First-principles data

formula, space group, case, functional, result
Sr₂Pd₃AgBi₄, "P-4m2, tetragonal", "neutral Pd_Bi defect (site 3 of 3), 30-site supercell, all Δμ = 0 relative to the elemental phases", DFT (PBEsol), formation energy 1.53 eV
BaInP, "Pnma, orthorhombic", "(100) face, 11.4 Å thick film", optB88-vdW, work function 3.23 eV